[ωB97M-V//r²SCAN+rVV10] amorphous SiO2 with 4.1 F per nm², etch step (*O)SiF3 + CF3(g) → *OCF3 + SiF3(g) (CF3• breaking the last Si-O back bond, from the O side; once the site has reacted with 2 HF), at a site where one Si atom starts bonded to F at 1.56, F at 1.57, F at 1.57, O at 1.60 Å, 1.45 nm² cell (remark: not checked against measurements; one patch of a glass that a learned potential made; one site of one small amorphous model; the surface is metastable, as it has a lower form): adsorption energy before reaction (negative if bound) = -0.25 eV, reaction energy (from the separated reactants to the separated products) = 1.34 eV
[r²SCAN+rVV10] β-phase Si3N4(0001) with surface group densities of 6.0 nm⁻² (NH2) and 6.0 nm⁻² (NH), reaction CoCp(CO)2 → Co(C5H5)(CO)* + CO (neutral ligand's displacement), surface supercell of 1.50 nm² (remark: not checked against measurements): adsorption energy before reaction (negative if bound) = -0.57 eV, reaction energy (from the separated reactants to the separated products) = 0.92 eV, reaction energy (from the separated reactants to the adsorbed products, before desorption) = 0.62 eV, desorption energy of the gaseous product = 0.30 eV
[RPBE//r²SCAN+rVV10] H:Si(100)-2×1 with both atoms of every dimer singly terminated, reaction Si-H* + PCl3 → Si-PCl2* + HCl (ligand exchange on a hydrogen-ended surface), simulation cell of area 1.18 nm² (remark: not checked against measurements): adsorption energy before reaction (negative if bound) = 0.21 eV, reaction energy (from the separated reactants to the separated products) = 0.30 eV, reaction energy (from the separated reactants to the adsorbed products, before desorption) = 0.68 eV, desorption energy of the gaseous product = -0.38 eV